Compound & Case & Functional & Distance between In and its 4 nearest Se neighbours [Å] & Force constant k of the In–Se stretch (4 nearest Se atoms) [eV/Å²] \\
\hline
zinc selenide & In atom occupying a Zn lattice site (InZn), charge state +1 & r2SCAN & 2.59 & 6.0 \\